| compound | space group | case | theory | remark | result |
|---|---|---|---|---|---|
| AlN | - | interstitial carbon (C_{i}), charge 0, Cs symmetry, local vibrational mode: the only one, mainly a stretch of N-C | PBEsol at r2SCAN's lattice | the ground state's spin is unsure | vibrational frequency in the harmonic approximation 1531 1/cm |
| diamond cubic Si | Fd-3m | Sb on Si's site next to interstitial O, charge +1, C1 but nearly Cs symmetry, local vibrational mode: the highest of 2, an asymmetric Si-O-Si stretch | PBEsol at r2SCAN's lattice | - | harmonic vibrational frequency (64-site supercell, single k-point) 1083 1/cm |
| bare monoclinic HfO2(-111) | - | band of the rock of CH3 bonded to N (mixed with the antisymmetric N-C stretch of CH3 bonded to N; skeletal bend at Hf bonded to N and six O; the 3rd highest in wavenumber of 3 such; one mode per cell) at the reacting site after the step SiMe3(NMe2) → SiMe3* + NMe2*, 1.3 nm² cell | PBEsol | such values missed their lab check in r2SCAN+rVV10; the product may have lower forms | vibrational frequency in the harmonic approximation 1009 1/cm |
| gaseous SiO2⁺ | - | doublet, cation of: silicon dioxide | ωB97X-D3(BJ) | - | ω_1 (harmonic, 4 modes in ascending order) 203 1/cm; ω_2 (harmonic, 4 modes in ascending order) 229 1/cm; ω_3 (harmonic, 4 modes in ascending order) 830 1/cm; ω_4 (harmonic, 4 modes in ascending order) 1321 1/cm |